Calculated properties

## MoSSe [#12], freestanding sheet, layer count 1
rev-vdW-DF2 results
hole effective mass (harmonic mean over directions): 0.627 m₀

## GaAlAsSb [P3m1], (11-20) surface, 4.2 Å film
PET-MAD-S 1.6 (machine-learned potential) results
surface energy per unit area: 0.47 J m-2

## TaWMo [#107]
SevenNet-0 (machine-learned potential) results
mean atomic volume: 16.7 Å^3/atom

## (111) cubic disilver oxide surface [#224], 5.4 Å thick
HSE06 hybrid DFT results
calculated band gap: 1.59 eV
measured: bulk Ag2O (Pn-3m): band gap = 1.2 eV

## HfSn2S6, freestanding sheet
LAK results
CBM depth below vacuum: 5.44 eV

## rock-salt NaCl [#225], neutral point defect Li(i), supercell of 32 atoms
DFT (PBE) results
calculated largest energy gap near the Fermi level: 5.229 eV
calculated HOMO-LUMO gap: 0.000 eV
measured: undoped NaCl (Fm-3m): band gap = 8.72 eV (from Wannier series limit, n=1 and 2 lines, optical exciton series)

## Ga2Te5 (digallium pentatelluride) [#87], (100) slab, 7.9 Å thick
DFT-LDA results
CBM depth below vacuum: 4.35 eV

## (100) tetragonal diiron arsenide surface [#129], 3.7 Å thick
DFT (PBE) results
surface energy per unit area: 1.10 J m-2